{"formula": "La(H2PO2)3·H2O", "sg": "P-1", "xc": "r2SCAN+rVV10", "E_exfol [meV Å⁻²]": 21.6, "E_exf per atom [meV atom⁻¹]": 36, "interlayer binding energy without relaxation of the isolated layer [meV Å⁻²]": 26.8, "ionization potential of the 2D sheet [eV]": 6.53}
{"formula": "intermetallic Ba2CuAg", "sg": "R3m", "xc": "r2SCAN+rVV10", "E_exfol [meV Å⁻²]": 37.8, "E_exf per atom [meV atom⁻¹]": 174, "monolayer density of states at the Fermi level [per eV per atom]": 0.94, "Φ_monolayer [eV]": 2.81, "out-of-plane distance between a layer's outermost nuclei [angstrom]": 4.18}
{"formula": "SrMgN", "sg": "Cmcm", "xc": "r2SCAN+rVV10", "E_exfol [meV Å⁻²]": 51.6, "E_exf per atom [meV atom⁻¹]": 124, "exfoliation energy relative to a lower-energy bulk stacking [meV Å⁻²]": 54.8, "monolayer density of states at the Fermi level [per eV per atom]": 0.28, "Φ_monolayer [eV]": 3.02}
{"formula": "Pd3CrTe8", "sg": "C2/m", "xc": "r2SCAN+rVV10", "E_exfol [meV Å⁻²]": 33.5, "E_exf per atom [meV atom⁻¹]": 157, "interlayer binding energy without relaxation of the isolated layer [meV Å⁻²]": 40.9, "monolayer density of states at the Fermi level [per eV per atom]": 0.17, "Φ_monolayer [eV]": 5.01}
{"formula": "NaSnP", "sg": "P63mc", "xc": "r2SCAN+rVV10", "E_exfol [meV Å⁻²]": 65.7, "E_exf per atom [meV atom⁻¹]": 287, "vacuum level difference between the two sides of the monolayer [eV]": 2.86, "out-of-plane distance between a layer's outermost nuclei [angstrom]": 2.87}
{"formula": "platinum vanadium sulfide PtV2S6", "sg": "C2/m", "xc": "r2SCAN+rVV10", "E_exfol [meV Å⁻²]": 25.4, "E_exf per atom [meV atom⁻¹]": 77, "monolayer density of states at the Fermi level [per eV per atom]": 0.21, "band overlap energy of an isolated layer [eV]": 0.24, "Φ_monolayer [eV]": 5.65}
{"formula": "palladium titanium selenide PdTiSe2", "sg": "C2/m", "xc": "r2SCAN+rVV10", "E_exfol [meV Å⁻²]": 21.3, "E_exf per atom [meV atom⁻¹]": 61, "exfoliation energy relative to a lower-energy bulk stacking [meV Å⁻²]": 31.5, "ionization potential of the 2D sheet [eV]": 5.55, "E_vac − E_CBM (monolayer) [eV]": 4.78}
{"formula": "NaAuBr4·2H2O", "sg": "Pnma", "xc": "r2SCAN+rVV10", "E_exfol [meV Å⁻²]": 22.7, "E_exf per atom [meV atom⁻¹]": 62, "ionization potential of the 2D sheet [eV]": 6.62, "E_vac − E_CBM (monolayer) [eV]": 5.07}
{"formula": "intermetallic Ba3CuAg", "sg": "C2/m", "xc": "r2SCAN+rVV10", "E_exfol [meV Å⁻²]": 40.9, "E_exf per atom [meV atom⁻¹]": 222, "monolayer density of states at the Fermi level [per eV per atom]": 0.95, "Φ_monolayer [eV]": 2.58, "out-of-plane distance between a layer's outermost nuclei [angstrom]": 4.23}
{"formula": "manganese gallium selenide MnGaSe3", "sg": "Cmc21", "xc": "r2SCAN+rVV10", "E_exfol [meV Å⁻²]": 18.9, "E_exf per atom [meV atom⁻¹]": 44, "monolayer density of states at the Fermi level [per eV per atom]": 0.19, "band overlap energy of an isolated layer [eV]": 0.33}
{"formula": "beryllium selenide BeSe", "sg": "P4/nmm", "xc": "r2SCAN+rVV10", "E_exfol [meV Å⁻²]": 15.3, "E_exf per atom [meV atom⁻¹]": 51, "ionization potential of the 2D sheet [eV]": 6.25, "E_vac − E_CBM (monolayer) [eV]": 2.67, "out-of-plane distance between a layer's outermost nuclei [angstrom]": 2.68}
{"formula": "GeSSe", "sg": "Pmm2", "xc": "r2SCAN+rVV10", "E_exfol [meV Å⁻²]": 16.6, "E_exf per atom [meV atom⁻¹]": 70, "vacuum level difference between the two sides of the monolayer [eV]": 0.40, "out-of-plane distance between a layer's outermost nuclei [angstrom]": 2.92}
{"formula": "Sb2S3", "sg": "P21/c", "xc": "r2SCAN+rVV10", "E_exfol [meV Å⁻²]": 20.7, "E_exf per atom [meV atom⁻¹]": 110, "ionization potential of the 2D sheet [eV]": 5.74}
{"formula": "intermetallic RhBi3", "sg": "Cmcm", "xc": "r2SCAN+rVV10", "E_exfol [meV Å⁻²]": 39.8, "E_exf per atom [meV atom⁻¹]": 161, "monolayer density of states at the Fermi level [per eV per atom]": 0.54, "Φ_monolayer [eV]": 3.99, "out-of-plane distance between a layer's outermost nuclei [angstrom]": 4.76}
{"formula": "lithium copper protactinium telluride Li2Cu2PaTe4", "sg": "C2/m", "xc": "r2SCAN+rVV10", "E_exfol [meV Å⁻²]": 17.1, "E_exf per atom [meV atom⁻¹]": 60, "exfoliation energy relative to a lower-energy bulk stacking [meV Å⁻²]": 28.4}
{"formula": "AgCrP2S6", "sg": "P2/c", "xc": "r2SCAN+rVV10", "E_exfol [meV Å⁻²]": 16.5, "E_exf per atom [meV atom⁻¹]": 51, "ionization potential of the 2D sheet [eV]": 6.28, "E_vac − E_CBM (monolayer) [eV]": 4.59}
{"formula": "magnesium gallium sulfide Mg2Ga2S5", "sg": "P-3m1", "xc": "r2SCAN+rVV10", "E_exfol [meV Å⁻²]": 16.1, "E_exf per atom [meV atom⁻¹]": 21, "ionization potential of the 2D sheet [eV]": 5.76, "E_vac − E_CBM (monolayer) [eV]": 3.82, "out-of-plane distance between a layer's outermost nuclei [angstrom]": 12.05}
{"formula": "iron chloride FeCl3", "sg": "R-3", "xc": "r2SCAN+U+rVV10", "E_exfol [meV Å⁻²]": 12.6, "E_exf per atom [meV atom⁻¹]": 50, "ionization potential of the 2D sheet [eV]": 8.04, "E_vac − E_CBM (monolayer) [eV]": 5.87}
{"formula": "lithium palladium iodide Li2PdI6", "sg": "P-31m", "xc": "r2SCAN+rVV10", "E_exfol [meV Å⁻²]": 11.8, "E_exf per atom [meV atom⁻¹]": 56, "exfoliation energy relative to a lower-energy bulk stacking [meV Å⁻²]": 14.3}
{"formula": "vanadium selenide V2Se3", "sg": "C2/m", "xc": "r2SCAN+rVV10", "E_exfol [meV Å⁻²]": 21.1, "E_exf per atom [meV atom⁻¹]": 65, "ionization potential of the 2D sheet [eV]": 5.54, "E_vac − E_CBM (monolayer) [eV]": 5.11, "out-of-plane distance between a layer's outermost nuclei [angstrom]": 4.29}
{"formula": "lead iodide PbI2", "sg": "R-3m", "xc": "r2SCAN+rVV10", "E_exfol [meV Å⁻²]": 11.3, "E_exf per atom [meV atom⁻¹]": 68, "exfoliation energy relative to a lower-energy bulk stacking [meV Å⁻²]": 11.4}
{"formula": "SScSe2", "sg": "Cmcm", "xc": "r2SCAN+rVV10", "E_exfol [meV Å⁻²]": 25.1, "E_exf per atom [meV atom⁻¹]": 44, "monolayer density of states at the Fermi level [per eV per atom]": 0.14, "Φ_monolayer [eV]": 5.12, "out-of-plane distance between a layer's outermost nuclei [angstrom]": 7.89}
{"formula": "platinum fluoride PtF4", "sg": "Cmce", "xc": "r2SCAN+rVV10", "E_exfol [meV Å⁻²]": 23.8, "E_exf per atom [meV atom⁻¹]": 60, "ionization potential of the 2D sheet [eV]": 8.97, "E_vac − E_CBM (monolayer) [eV]": 8.52}
{"formula": "EuHI", "sg": "P4/nmm", "xc": "r2SCAN+rVV10", "E_exfol [meV Å⁻²]": 17.2, "E_exf per atom [meV atom⁻¹]": 51, "ionization potential of the 2D sheet [eV]": 3.83}